DFT results

Compound & Symmetry & Case & Functional & Remark & Result \\
\hline
alpha-PbO2-type SnO2 & Pbcn & (111)-oriented surface & r2SCAN meta-GGA & - & γ_surf 1.5 J m⁻² \\
Pd2Ga2O7 & C2/m & (100) surface & r2SCAN meta-GGA & - & γ_surf 0.5 J m⁻² \\
monoclinic Fe4Ga11Ge & P2/m & - & r2SCAN meta-GGA & - & density 7.08 g/cm³; energy relative to competing phases 28 meV/atom; cohesion energy 3.43 eV atom⁻¹; DOS at the Fermi level 0.15 per eV per atom \\
tetragonal Cu10HgZn4Ge5Te20 & I-4 & temperature: 300 & Boltzmann equation in PET-MAD, on a structure that the potential relaxed and DFT didn't & - & direction-averaged lattice thermal conductivity at 300 K from the phonon BTE with a machine-learning interatomic potential 3.69 W/(m K); lattice thermal conductivity along the most conductive direction at 300 K from the Boltzmann transport equation with a machine-learned potential 3.71 W/(m K); κ_L along the lowest-κ direction at 300 K (MLIP, BTE) 3.64 W/(m K); κ_L anisotropy (max/min) at 300 K from the phonon BTE with an ML potential 1.02; average isotopically pure lattice thermal conductivity at 300 K (BTE, machine-learning potential) 3.73 W/(m K); phonon ⟨Γ/ω⟩ at 300 K (MLIP, BTE) 1.30 % \\
PbSb2O6-type CaSb2O6 & P-31m & temperature: 300 & r2SCAN meta-GGA & - & lattice thermal conductivity along [001] at 300 K obtained by solving the BTE with r2SCAN force constants 6.11 W/(m K) \\
triclinic Ca2Hf5O12 & P-1 & - & HSE06 hybrid DFT & - & E_f -3.5 eV atom⁻¹ \\
rhombohedral TmBiO3 & R3c & (11-20)-oriented surface & r2SCAN meta-GGA & perhaps lowered by a distortion & γ_surf 1.0 J m⁻² \\
FeRh2O4 & I41/amd & double counting: following, bands: pbesol, kelvin: 600, wavelength: 633 & PBEsol+DMFT at 600 K with no U on the anions & - & E_g (paramagnetic, DMFT optics) 0.6 eV; DMFT reflectance at 633 nm 29 %; optical absorption coefficient α at λ = 633 nm (DMFT) 15.8 per μm; photon energy at which an insulator's DMFT absorption coefficient reaches 5 μm⁻¹ 1.3 eV; α_sol (200 nm film, DMFT) 76 % \\
Cu2SeS & P-4m2 & - & r²SCAN+rVV10, from the Fermi surface & - & average unscreened plasma frequency 5.23 eV \\
Zn2TiGeN4 & I-4 & (101) surface & r2SCAN meta-GGA & may be polar & γ_surf 2.3 J m⁻² \\
Mo2BP3O12 & P63/m & - & a learned potential, Reuss's bound at 300 K, on a structure that the potential relaxed and DFT didn't & - & Reuss bulk modulus at 300 K from a machine-learning interatomic potential 57.2 GPa \\
orthorhombic SF4 & Fdd2 & - & HSE06+D3 & - & net spin moment 0.0 μB/atom \\
tetragonal Be2GeS4 & I-4 & (110)-oriented surface & r²SCAN+rVV10 & - & γ_surf 0.9 J m⁻² \\
hexagonal Ba3Te2O9 & P6_3/mmc & - & r2SCAN meta-GGA & - & G 36 GPa; modulus of elasticity in tension 93 GPa \\
monoclinic Cu2MgS3 & Cc & - & r2SCAN meta-GGA & - & bulk modulus 77 GPa \\
monoclinic In2TeSe4 & C2/m & - & r²SCAN+rVV10 & - & volume per atom 29 A^3/atom \\